Computed values

[PBEsol] LaB6 (Pm-3m): near-Fermi-level density of states (DOS, window half-width ≈ 0.2 eV) = 0.126 states/eV per atom
[PBE+D3(BJ)] LiAgCS₃ (Cc, monoclinic): electron effective mass = 2.00 mₑ
[r2SCAN+D4] rubidium hexafluorophosphate (R3̄, rhombohedral) (remark: without LO-TO splitting): highest phonon wavenumber at q = 0 (without LO–TO splitting) = 807 cm⁻¹
[PET-OMAD-S (machine-learned potential)] body-centered cubic molybdenum: polycrystalline shear modulus in the Voigt-Reuss-Hill approximation = 92.32 GPa, VRH Young's modulus = 247.5 GPa, second-order elastic constant C11 = 425.0 GPa, second-order elastic constant C12 = 175.3 GPa, second-order elastic constant C44 = 75.31 GPa; vs experimental value: shear modulus = 125 GPa (bcc, polycrystal), Young's modulus = 324 GPa (bcc), C11 = 460 GPa (single crystal, 293 K, ultrasonic), C12 = 179 GPa (single crystal), C44 = 110 GPa (bcc)
[SCAN] AuSbPCl (P3m1, trigonal): calculated VBM–CBM gap = 0.00 eV
[LDA] ZrTi₂TaVN₅ (Imm2, orthorhombic), uniaxial strain ∥ [001]: -1.5%: total magnetic moment per atom = 0.00 μB per atom
[B3LYP] tetragonal lead titanate, uniaxial strain ∥ [110]: +1.5%: calculated VBM–CBM gap = 3.58 eV
[SevenNet-0 (machine-learned potential)] Na₃Cl₂Br (I4/mmm, tetragonal), +2% (110) biaxial strain: mean atomic volume = 25.3 Å3/atom